the gas-phase ion-pair formation e⁻ + CuCp(OH2) → CuCp⁻ + H2O⁺ + e⁻; PBE0-D3(BJ)//ωB97X-D3(BJ) (remark: not checked against measurements; a structure keeps a stray imaginary mode); thermodynamic energy threshold E_thr at 0 K: 12.38 eV
gaseous AlMe3(SMe2), name: (dimethyl sulfide)trimethylaluminium; ωB97X-D3(BJ); centre-to-ligand Al–C distance: 1.973 Å; r(Al-S): 2.469 Å; minimum bond angle θ(C–Al–C): 117 deg; maximum C-Al-C angle: 119 deg; minimum bond angle θ(C–Al–S): 98 deg; largest angle subtended at Al by C and S: 102 deg
β-Si₃N₄(0001) covered with NH₂ (6.0 nm⁻²) and NH (6.0 nm⁻²), band of the antisymmetric N-H stretch of weakly hydrogen-bonded NH2 bonded to Si (2 modes per cell) at the reacting site after the step N-MoF5* + N2H4 → N-MoF4(NHNH2)* + HF (earlier: MoF6 binds at N-H and loses F as HF; one surface proton had also moved), cell covering 1.5 square nanometres; r2SCAN+rVV10 (remark: such values missed their lab check in r2SCAN+rVV10; the product may have lower forms; rough for a hydrogen-bonded group); Morse-estimated fundamental ν01: 3443 1/cm
gas-phase dissociative ionization e⁻ + GaCl2(Me-amd) → GaCl2⁺ + Me-amd + 2 e⁻, Me-amd: N,N'-dimethylacetamidinato; r2SCAN-D4//ωB97X-D3(BJ) (remark: not checked against measurements); thermodynamic energy threshold E_thr at 0 K: 12.17 eV
Si₄O₅N₂ in the amorphous state, one HCl molecule, bottleneck of one cell, ring = 7 Si + 1 N + 6 O, d(bottleneck center–nearest atom) = 2.02 Å in the unperturbed host, guest–host d_min = 2.05 Å for H···O; rev-vdW-DF2 on r2SCAN+rVV10 geometries (remark: not checked against measurements; a learned potential made the glass; for the intact gas, which may also react with the glass); bottleneck energy of the easiest permeation path through the glass, relative to the permeant in vacuum: 2.82 eV; diffusion barrier (highest point on the lowest-barrier path through the glass, relative to the lowest-energy site): 3.26 eV
Si, (Zn_Si + Al_Si) complex, charge 0, spin 1/2, about Cs symmetry, nucleus: Zn with 3 Si at 2.32 to 2.39 Å and 1 Al at 2.88 Å, part of the defect, 2.39 Å from the atom with the most spin; HSE (remark: the cell is far too small for this state); ⁶⁷Zn quadrupolar coupling constant CQ: 57.8 MHz; nuclear quadrupole coupling asymmetry η: 0.58; ∫(ρ↑ − ρ↓) dV over the atom's Voronoi cell: 0.088 electrons; net s-electron spin within the atom's projector augmented-wave sphere: -0.002 electrons; p-orbital spin population in the atom's PAW sphere: 0.047 electrons; integrated d spin density inside the atomic PAW sphere: 0.006 electrons
SiH₂Cl adsorbate on Mo₃Si(110), Si-terminated; rev-vdW-DF2; net QTAIM charge on the adsorbate: -0.37 e; ΔWF on adsorption, 1.35 nm² per adsorbate: 0.34 eV; ω_max of the adsorbate (harmonic): 2093 1/cm
amorphous Al2O3 with 7.2 OH per nm², reaction benzotriazole → C6H4N3* + H* (by N-H scission), 1.11 nm² cell; r2SCAN+rVV10 (remark: one patch of a glass that a learned potential made; other bonds change too; the slab has a lower form); H–O separation at the saddle point for the bond that forms: 1.27 Å; N–Al separation at the saddle point for the bond that forms: 2.64 Å; dTS(N–H) of the bond cleaved in the reaction: 1.21 Å; lower limit on the imaginary-mode wavenumber at the TS: 386 1/cm
c-In₂O₃, Sn–vacancy pair moving on the In sublattice, path: the lowest for long-range travel, charge -2; r²SCAN (remark: not checked against measurements); E_mig: 2.77 eV
aqueous speciation reaction [MoO₂(H₃SiO₄)(OH)(H₂O)₂] + H₄SiO₄ = [MoO₂(H₃SiO₄)₂(H₂O)₂] + H₂O, ligand, in any protonation state: silicate; LC-ωPBE-D3(BJ)/SMD//B3LYP-D4 with no outer waters (remark: not checked against measurements, and ωB97M-V/SMD's mean absolute error on binding constants is 8.1 log units); log Keq at 25 °C: 0.1
rutile TiO2 (P42/mnm), Pd on Ti's site; r²SCAN; closest palladium–oxygen distance, charge state -4: 2.06 Å; palladium displacement from the lattice site in the -4 charge state: 0.01 Å
dissociative attachment of a free electron to RuHF₂ (gas phase, products RuF₂⁻ and H); B2GP-PLYP-D3(BJ)//ωB97X-D3(BJ) (remark: not checked against measurements); thermodynamic energy threshold E_thr at 0 K: 0.22 eV
Nb (Im-3m), free-standing 1.88 nm thick (110) film, 8 atomic layers, 300 K, current along [1-1-1]; RPBE on rescaled r2SCAN geometries (remark: not checked against measurements); ballistic conductance divided by width (Gb/W): 33.7 G₀/nm; specific ballistic conductance Gb/A: 1.38 ×10¹⁵ S/m²; ratio of ballistic conductance per cross-sectional area to that of the bulk: 0.753; conductivity relative to bulk at the same constant relaxation time: 0.621
gaseous Fe(CO)⁻, quartet, anion of: carbonyliron; ωB97M-V//ωB97X-D3(BJ) (remark: the doublet is spin-contaminated, so the true gap may differ much; spin-contaminated); electronic energy of the doublet relative to the quartet: 0.49 eV
one H2 molecule on free-standing monolayer h-BN with a ten-atom hole (two fused rings) whose 8 rim atoms each carry one H, the relaxed defect's two sides differ, and one is called the upper; rev-vdW-DF2 on r2SCAN+rVV10 geometries (remark: r2SCAN+rVV10 missed its lab check on the few such cases measured; partly strain, at r2SCAN+rVV10's lattice constant); ETS − E_sheet − E_gas for permeation: 0.031 eV; barrier to pass through the sheet from its physisorption well on the upper side: 0.099 eV
β′-AgZn, r²SCAN geometry; r²SCAN; ballistic conductance per unit area across the (001) plane: 0.919 ×10¹⁵ S/m²; ballistic conductance per unit area across the (110) plane: 0.898 ×10¹⁵ S/m²; ballistic conductance per unit area across the (111) plane: 0.952 ×10¹⁵ S/m²
Al(dmap)(CH3)2 adsorbed on Al/Ni-terminated NiAl(110), dmap: 1-dimethylamino-2-propoxide; rev-vdW-DF2; ΔE_ZPE,ads: 0 eV; net QTAIM charge on the adsorbate: -0.32 e; ΔWF on adsorption, 1.64 nm² per adsorbate: -0.74 eV; ω_max of the adsorbate (harmonic): 3026 1/cm
the gas-phase reaction [GaH2Br]2 → 2 GaH2Br; PBE0-D3(BJ) (remark: not checked against measurements); dissociation enthalpy at 298 K: 103.2 kJ/mol; reaction entropy at 298 K and 1 bar: 161 J/(mol K)
the gas-phase dissociative electron attachment e⁻ + SiMe3(nPr) → SiMe2(nPr) + CH3⁻; PBE0-D3(BJ)//ωB97X-D3(BJ) (remark: not checked against measurements); thermodynamic energy threshold E_thr at 0 K: 3.87 eV
Rh (Fm3̄m), S_Rh; r²SCAN (remark: not checked against measurements); defect formation energy relative to the lowest-energy S site: 0.00 eV
amorphous In-Ga oxide (In:Ga = 1:1), O atom (bonded to 3 In at 2.01 to 2.21 Å), defect-free, quenched sample 4; HSE06 on r2SCAN geometries (remark: such values missed their lab check; a learned potential made the glass); C_Q (e²qQ/h) of ¹⁷O: 6.13 MHz
Cu3P (P-3m1), r2SCAN structure; PBEsol + Boltzmann transport with a constant relaxation time (remark: the same calculation in r2SCAN missed its lab check on Hall coefficients for a constant mean free path; the lattice has imaginary phonons at 295 K in one or more functionals; a component's sign depends on the scattering that is assumed); ordinary low-field Hall coefficient RH for B ∥ a at 295 K (negative for electrons): -0.369 ×10⁻¹⁰ m³/C; low-field ordinary Hall coefficient RH at 295 K for B ∥ c: 1.61 ×10⁻¹⁰ m³/C; ordinary Hall coefficient R0 in the weak-field limit at 295 K, averaged over directions (negative for electron-like carriers): 0.292 ×10⁻¹⁰ m³/C
amorphous Ta2O5 with 4.7 OH per nm², reaction [C6H5N]H* + Ru(EtCp)2 → [C6H5N]Ru(EtCp)* + EtCpH (Ru(EtCp)2 = bis(ethylcyclopentadienyl)ruthenium) at a full inhibitor layer of aniline (bound by aniline + OH* → C6H6N* + H2O; 3.9 per nm²), less one molecule per cell,, 1.27 nm² cell, gas at 10 Pa; transition-state theory on optB88-vdW//r2SCAN+rVV10 (remark: not checked against measurements; crowded by its periodic images; one patch of a glass that a learned potential made; the slab has a lower form; with estimated vibrations); log10(net TOF / s⁻¹) at 150 °C, without competing reactions: -22.7; log10(net TOF / s⁻¹) at 250 °C, without competing reactions: -18.8; log10(net TOF / s⁻¹) at 350 °C, without competing reactions: -16.2
monoclinic HfO₂, Ir_Hf, N↑ − N↓ equivalent to 1 μB at q = -4 and 0 μB at q = -5, higher-lying local minimum at q = -4; r²SCAN (remark: it has rearranged away from the named sites; one charge is never the lowest (negative U); the host also self-traps holes; such values missed their lab check); free-to-bound emission linewidth at 0 K (hole capture in charge state -5): 0.43 eV
a 2-atom Ta cluster on bare Ge(100), with buckled dimers (p(2×2)), lowest form found, including any reaction with the surface; r2SCAN+rVV10 (remark: this method missed its lab check; may include a change of the surface itself; it reacts with the surface, and a lower structure may well be missing); energy gain per atom on clustering of isolated adatoms (positive if clustering is favorable): 0.15 eV; energy per metal atom referenced to the bulk phase of the metal: 1.37 eV; per-atom atomisation energy of the adsorbed cluster into gas-phase atoms, leaving the clean slab: 6.94 eV
TiN(111) surface with 1 ML of F at the lattice positions of the next N layer, reaction Mo(CO)6 → Mo(CO)5* + CO, at a gas pressure of 10 Pa, in a 0.93 nm² simulation cell; transition-state theory on rev-vdW-DF2//r2SCAN+rVV10 (remark: this method missed its lab check on sticking probabilities; the saddle may be that of another motion); log10(net TOF / s⁻¹) at 150 °C, without competing reactions: -15.2; log10(net TOF / s⁻¹) at 250 °C, without competing reactions: -12.0; log10(net TOF / s⁻¹) at 350 °C, without competing reactions: -9.9; log10(net TOF / s⁻¹) at 450 °C, without competing reactions: -8.3
Ni(EtCp)2 adsorbed on Ni/Si-terminated NiSi(111); RPBE//rev-vdW-DF2 (remark: the same calculation in rev-vdW-DF2 missed its lab check); adsorbate binding energy (negative = attractive): -0.59 eV; formation energy (reference species: Ni(s), CH₄(g), H₂(g)): 16.42 eV
elementary step CHNH* + * → HCN* + H* on RuAl(100) with Al termination; harmonic transition-state theory on RPBE//rev-vdW-DF2 (remark: a much lower path may exist); log10 k_fwd (s⁻¹) at 200 °C: -4.5; log10 k_fwd (s⁻¹) at 300 °C: -1.4; log10 k_fwd (s⁻¹) at 400 °C: 0.8; log10 of the reverse reaction rate per site in s⁻¹ at unit coverages and 300 °C: 3.2
Ti₂AlN (P6₃/mmc), Hᵢ, a further low-energy site, H surrounded by 3 Al and 2 Ti, offset 1.72 Å from the closest undisplaced Al position; r²SCAN; Bader charge on H: -0.95 e; hydrogen atomic volume V from Bader partitioning: 7.6 Å^3
alpha-quartz SiO₂, (S_O + F_O) complex, in the q = -1 charge state; r²SCAN (remark: such values missed their lab check); initial-state O 1s core-level binding energy shift relative to the pristine crystal for an atom 1.8 Å from the defect center: -1.48 eV; initial-state O 1s core-level binding energy shift relative to the pristine crystal for an atom 2.0 Å from the defect center: -1.25 eV; initial-state O 1s core-level binding energy shift relative to the pristine crystal for an atom 3.0 Å from the defect center: -0.91 eV; initial-state O 1s core-level binding energy shift relative to the pristine crystal for an atom 3.1 Å from the defect center: -0.96 eV; initial-state O 1s core-level binding energy shift relative to the pristine crystal for an atom 3.2 Å from the defect center: -0.94 eV; initial-state O 1s core-level binding energy shift relative to the pristine crystal for an atom 3.7 Å from the defect center: -0.90 eV
(Ca, F) co-doped rutile TiO₂ with 1 Ca replacing Ti and 2 F replacing O in 8 formula units, lowest-energy configuration found, zero stress, space group P1; DD-PBE0 on r2SCAN+rVV10 geometries (remark: not checked against measurements); calculated electronic band gap: 3.69 eV
hydroxylated hexagonal La2O3(0001), with 10.0 OH per nm², O atom (in ClMoO2; bonded to Mo) of the adsorbed product of the step O-H* + MoO2Cl2 → O-MoO2Cl* + HCl, coverage 0.83 per nm²; r2SCAN ΔSCF on r2SCAN+rVV10 geometries (remark: its lab check passed, but had no case like this; one of several forms of this termination; the surface is metastable, as it has a lower form; the product may have lower forms; a little less sure, as it converged slowly); O 1s XPS binding energy referred to the vacuum level of the surface before adsorption and calibrated to a single measured peak: 534.51 eV